Computed values

Crystal  System  Theory  Remark  Highest harmonic wavenumber of the defect with the host atoms frozen [cm^-1]  q_Bader of that Cl [e]
O-site Cl in amorphous Ga-Zn mixed oxide ([Ga]:[Zn] = 1:1)  charge +1, as a chloride ion, with Cl bonded to Ga at 2.23 Å, Ga at 2.37 Å  r2SCAN meta-GGA  a learned potential made the glass  299  -0.58